Computed values

Q: What does r2SCAN+rVV10 give for Cs₂CuCl₅ (I4mm, no. 107)?
A: The effective mass of conduction electrons within the a–b plane is 5.3 m0.

Task: estimate the r2SCAN result for LiSr₂RuN₄ (P2₁/m, no. 11).
Answer: b-axis electron effective mass 1.7 m0, conduction-band effective mass at 5° from the c axis 7.5 m0 and effective electron mass at 5° to the a* axis 29 m0